tetragonal Ba1 Cd1 O2 in P4/nmm, with the lattice vectors of BaZnO2 by HSE06+BSE -> reflectance at 589 nm 14.50 %, index of refraction at 589 nm 2.230
rhombohedral Ca1 Fe1 O6 Sb2 in R3, with the lattice vectors of CaFeBi2O6 by DFT-PBEsol -> reflectance at 589 nm 20.26 %, index of refraction at 589 nm 2.422, imaginary part of the refractive index at 589 nm 0.662, index of refraction at 193 nm 1.970, imaginary part of the refractive index at 193 nm 1.411